Computed values

crystal; space group; case; method; remark; result
gas-phase dissociation Si(nBu)Cl3⁻ → Si(nBu)Cl2⁻ + Cl; -; -; ωB97M-V//ωB97X-D3(BJ); not checked against measurements; D(0 K) 2.82 eV
interstitial Al in amorphous Si4O5N2; -; average of the lowest-energy sites of the cells; DD-PBE0 on r²SCAN geometries; "not checked against measurements; a learned potential made the glass; charge or spin leaves the guest in some cells"; (+/0) donor level above the valence band 4.18 eV
clean Ta(110); -; reaction MoOCl4 → MoOCl3* + Cl*, 1.23 nm² periodic slab, gas held at 10 Pa; transition-state theory on r²SCAN+rVV10; "this method missed its lab check on sticking probabilities; a lower, reacted state exists; an upper limit; no saddle was found; other bonds change too"; "lg(r_net / s⁻¹) per site, competing pathways excluded, T = 150 °C 4.2; lg(r_net / s⁻¹) per site, competing pathways excluded, T = 250 °C 4.2; lg(r_net / s⁻¹) per site, competing pathways excluded, T = 350 °C 4.1; lg(r_net / s⁻¹) per site, competing pathways excluded, T = 450 °C 4.1"
InP; F-43m; substitutional Sb solute on the P site at a coherent (111) twin boundary, rotational twin, 0 charge state, energy at its bulk site set to zero; PBEsol on rescaled r²SCAN geometries (VASP); not checked against measurements; "relative energy of the site with local hexagonal stacking 1.3 Å from the fault midplane on the cation-face side -0.003 eV; segregation energy E_seg (negative if favorable) in locally cubic stacking, 2.1 Å from the fault center on the anion-face side -0.002 eV"
amorphous In-Zn oxide (In:Zn = 1:2); -; "Zn atom (bonded to 4 O; 2.54 Å from the defect) at interstitial H (charge -1; as a hydroxyl; nearest metals Zn at 2.5 Å, Zn at 2.5 Å, Zn at 2.6 Å, Zn at 2.6 Å and In at 2.7 Å)"; LAK on r²SCAN geometries; "such values missed their lab check; a learned potential made the glass; it may ionize in a larger cell; metals trap two of the electrons, and in HSE06 such forms are almost never as stable as charge +1"; ⁶⁷Zn quadrupolar coupling constant C_Q -18.0 MHz
the gas-phase ligand exchange HfI4 + Al(CH3)2Cl → HfClI3 + Al(CH3)2I; -; -; ωB97X-D3(BJ); -; "length of the reacting Hf–I bond in the first reactant 2.64 Å; MBO(Hf–I) for the reacting bond in the first reactant 1.26; q(Hf) (Hirshfeld, reactant 1) 0.39 e; second reactant's reacting Al–Cl bond length 2.11 Å; BO_Mayer(Al–Cl) of the reacting bond in reactant 2 1.14; Al Hirshfeld charge (reactant 2) 0.58 e"
the reaction MoO2(acac)2* → MoO2(CH3C(O)CC(CH3)O)(acac)* + H* on Mo(110); -; acac: acetylacetonate; r²SCAN+rVV10//rev-vdW-DF2; "this method puts whole depositions too far uphill; close to its periodic image, so may depend on the cell's size"; reaction energy for separately adsorbed reactants and products -1.36 eV
an adatom of Au on free-standing monolayer MoS2 (2H) under 2% biaxial compression; -; -; HSE; such values missed their lab check; "(+/0) donor level above the valence band 0.63 eV; (+/0) donor level below the conduction band 1.87 eV; ε(+1/0) vs. vacuum -5.65 eV; (0/-) acceptor level above the valence band 2.22 eV; (0/-) acceptor level below the conduction band 0.28 eV; ε(0/-1) vs. vacuum -4.06 eV"
free-standing (-111) slab of monoclinic (P21/c) Hf0.5Zr0.5O2 with 5 cation layers; -; hafnium and zirconium occupying alternate planes, 3 HCl added to each face of the 44 Å² cell; r²SCAN+rVV10; not checked against measurements; "specific surface energy (mean of both faces, relative to the crystal and free HCl at 0 K) -0.23 J/m^2; energy measured from the monoclinic (P21/c) bulk and a reservoir of free HCl at 0 K -62.7 meV per cation; total-energy change on adsorption per HCl added to the pristine slab (negative if stabilizing) -1.516 eV"
Al2Lu; Fd-3m; aluminum atoms randomly occupying lutetium lattice sites, concentration 18% on the lutetium sublattice, 5.9 per 100 sites overall, frozen ions, orientationally averaged; PBEsol + Kubo-Greenwood; not checked against measurements; "residual electrical resistivity 66.7 uOhm cm; ratio of residual resistivity ρ_0 to defect content 11 μΩ cm per % of sites"
Al5Mo; R-3c; anti-site disordering, chemical long-range order -0.01 on a scale from 0 for random to 1 for ordered; GGA-PBEsol; a cell changed shape, which a film might not allow; "electronic density of states at the Fermi energy, N(E_F) 0.48 states/(eV atom); excess energy per atom over the defect-free crystal 0.156 eV atom⁻¹"
CH3F adsorbate on Ni-terminated δ-Ni2Si(100) (lattice axes b < a < c); -; -; detailed balance with unit sticking on optB88-vdW//rev-vdW-DF2; the same calculation in rev-vdW-DF2 missed its lab check on binding energies; "log10 of the thermal desorption rate constant k_des in s⁻¹ at 200 °C 10.9; log10 of the thermal desorption rate constant k_des in s⁻¹ at 300 °C 11.5; log10 of the thermal desorption rate constant k_des in s⁻¹ at 400 °C 11.9"